Simulation summary

Formula	Space group	Method	Powder d$_{eff}$ [pm/V]	Maximum SHG coefficient d for parallel pump and harmonic polarizations [pm/V]	Nonlinear optical Miller delta δ$_{M}$ [pm/V]
wurtzite CuI	P63mc	r2SCAN meta-GGA	2.88	3.30	0.028